First-principles data

| formula | symmetry | system | method | remark | result |
|---|---|---|---|---|---|
| MoW6Ta | P2/m, #10 | neutral Mo_Ta defect, periodic cell with 32 atoms | GGA-PBE | - | density of states within about 0.4 eV of the Fermi level 0.443 states/eV per atom |
| PdPt3Si4 | Pm, #6 | Sb_Si defect (site 3 of 4), 1 of 16 replaced | r²SCAN | - | density of states within about 0.4 eV of the Fermi level 0.264 states/eV per atom |
| Ni6AsP2 | P-6, #174 | - | GGA-PBE | - | density of states within about 0.4 eV of the Fermi level 0.552 states/eV per atom |
| NiPd2IrGe2 | P4/nmm, #129 | - | GGA-PBEsol | - | density of states within about 0.4 eV of the Fermi level 0.425 states/eV per atom; shear modulus (Hill average) 41.73 GPa; Young's modulus (Hill average) 116.6 GPa; elastic constant C11 232.0 GPa; elastic constant C12 165.6 GPa; elastic constant C13 151.8 GPa |
| TiTa3Nb2C3 | Cm | neutral C vacancy (next to 1 Nb and 5 Ta), 27-atom cell | DFT-LDA | - | density of states within about 0.4 eV of the Fermi level 0.562 states/eV per atom |
| Ti5Al2C3 | R-3m | B substituting for C (site 1 of 2), 11.1% B | GGA-PBE | - | density of states within about 0.4 eV of the Fermi level 0.381 states/eV per atom |
| cubic ReO3 | Pm-3m, #221 | - | rev-vdW-DF2 | doubtful | density of states within about 0.4 eV of the Fermi level 0.276 states/eV per atom |
| PtSTe | P-3m1 | Cl substituting for Te, 1 in 8 | RPBE | - | density of states within about 0.4 eV of the Fermi level 0.356 states/eV per atom |
| rock-salt ZrN | Fm-3m | neutral B interstitial, 32-atom cell | GGA-PBEsol | - | density of states within about 0.4 eV of the Fermi level 0.287 states/eV per atom |
| V2AlC MAX phase | P63/mmc | Mo substituting for V, 1 in 16 | DFT-LDA | - | density of states within about 0.4 eV of the Fermi level 0.550 states/eV per atom |
| Cu2Na | Fd-3m, #227 | Zn_Cu defect, 1 of 16 replaced | GGA-PBEsol | - | density of states within about 0.4 eV of the Fermi level 0.288 states/eV per atom |
| potarite (HgPd) | - | - | GGA-PBEsol | - | density of states within about 0.4 eV of the Fermi level 0.300 states/eV per atom |
| PbInPt5 | P4/mmm, #123 | neutral Va_Pb defect, periodic cell with 28 atoms | GGA-PBE | doubtful | density of states within about 0.4 eV of the Fermi level 0.686 states/eV per atom |
| Au2PTe3I2 | Pm, #6 | at a (001) biaxial strain of -1%, indices referred to the ordered structure's axes | revPBE | - | density of states within about 0.4 eV of the Fermi level 0.354 states/eV per atom |
| Fe2CuSr3O6 | P4/mmm, #123 | - | GGA-PBEsol | - | density of states within about 0.4 eV of the Fermi level 0.425 states/eV per atom; spin polarisation near the Fermi level -58.76 %; largest spin moment on one atom 2.485 μB |
| SnGeSi | P3m1, #156 | - | GGA-PBEsol | - | density of states within about 0.4 eV of the Fermi level 0.080 states/eV per atom |
| In6Au3Cu2Co | P2/m, #10 | - | GGA-PBE | - | density of states within about 0.4 eV of the Fermi level 0.433 states/eV per atom; energy of mixing from CoAuIn2 and CuAuIn2 in the Cmmm structure -14.93 meV/atom |
| Rh2CoNiAl4 | P4/mmm | neutral Al-on-Co antisite, 32-atom cell | GGA-PBEsol | - | density of states within about 0.4 eV of the Fermi level 0.452 states/eV per atom; spin polarisation near the Fermi level 2.63 %; largest spin moment on one atom 0.328 μB |
| LaCoO3 | R-3c | Sn substituting for Co, 1 in 8 | r²SCAN | - | density of states within about 0.4 eV of the Fermi level 0.173 states/eV per atom; spin polarisation near the Fermi level -86.05 %; net spin moment of the cell 11 μB; largest spin moment on one atom 2.767 μB |
| NbTi3CN3 | R3m, #160 | neutral Ti_Nb defect, periodic cell with 32 atoms | r²SCAN | - | density of states within about 0.4 eV of the Fermi level 0.371 states/eV per atom |
| CoWP | Pnma | Ni substituting for Co, 1 in 8 | GGA-PBE | - | density of states within about 0.4 eV of the Fermi level 0.638 states/eV per atom |
| W6Ta | I4/mmm, #139 | - | AM05 | - | density of states within about 0.4 eV of the Fermi level 0.395 states/eV per atom |
| NbZrC2 | R-3m, #166 | Sc_Zr defect, 25% Sc-doped | SCAN | - | density of states within about 0.4 eV of the Fermi level 0.283 states/eV per atom |
| WNbS4 | P-6m2, #187 | Cl_S defect (next to 3 Nb), 1 of 16 replaced | DFT-LDA | - | density of states within about 0.4 eV of the Fermi level 0.277 states/eV per atom |
| InAl | P4/mmm, #123 | - | PBE+D3(BJ) | - | density of states within about 0.4 eV of the Fermi level 0.430 states/eV per atom; Drude plasma energy (mean over directions) 11.88 eV; Drude plasma energy (in the basal plane) 11.44 eV; Drude plasma energy (along c) 12.72 eV; resistivity times mean free path, ρλ (mean over directions) 5.699 10⁻¹⁶ Ω m²; resistivity times mean free path, ρλ (in the basal plane) 6.076 10⁻¹⁶ Ω m² |
| CoFe | Pm-3m, #221 | - | DFT-LDA | doubtful | density of states within about 0.4 eV of the Fermi level 0.915 states/eV per atom; spin polarisation near the Fermi level -52.66 % |
| NbTiCN | P-1, #2 | - | r²SCAN | - | density of states within about 0.4 eV of the Fermi level 0.339 states/eV per atom |
| Pt2Ir2GeSi3 | Pm, #6 | - | r²SCAN | - | density of states within about 0.4 eV of the Fermi level 0.146 states/eV per atom |
| hexagonal Pt2Si | - | - | DFT-LDA | - | density of states within about 0.4 eV of the Fermi level 0.215 states/eV per atom |
| NbHf3O8 | I-42m, #121 | neutral Va_O defect (4-fold site), periodic cell with 24 atoms | GGA-PBE | doubtful | density of states within about 0.4 eV of the Fermi level 0.325 states/eV per atom |
| δ-MoN | P63mc | neutral N interstitial, 32-atom cell | DFT-LDA | - | density of states within about 0.4 eV of the Fermi level 0.421 states/eV per atom |
| PdIrGe | P4/nmm, #129 | neutral Va_Ir defect, periodic cell with 24 atoms | GGA-PBEsol | - | density of states within about 0.4 eV of the Fermi level 0.646 states/eV per atom |